The reaction S-S + HBr → S-Br + H-S of one molecule with one S-S bond in non-crystalline GeS2 (one bond chosen as typical (2.06 Å), attacked S coordinated by 1 S and 1 Ge, leaving S by 1 S and 1 Ge, angle to the bond 102°) was studied in rev-vdW-DF2 on r²SCAN+rVV10 geometries (remark: not checked against measurements; a learned potential made the glass), where its energy of the pre-reaction complex relative to the gas-phase molecule and the bare glass equals -0.52 eV.
Within r²SCAN on r²SCAN+rVV10 geometries, the reaction Sn-O + H2 → Sn-H + H-O of one molecule with one Sn-O bond in non-crystalline SnO2 (one representative bond, d(Sn–O) = 2.03 Å, forming ∠Sn–O–Sn = 107° and 127°, attacked Sn bound to 6 O, leaving O to 3 Sn) (remark: not checked against measurements; a learned potential made the glass; the search is unsure in glasses with a metal) is found to have an energy of the pre-reaction complex relative to the gas-phase molecule and the bare glass of 0.48 eV.